First-principles data

We ran rev-vdW-DF2 on an adsorbed H atom on the Si-terminated CoSi2(111) surface precovered with 8.1 Cl atoms/nm² (A = 1.12 nm²) (remark: the surface itself rearranges) and found that its shortest H–Co bond length between adsorbate and surface is 1.48 Å.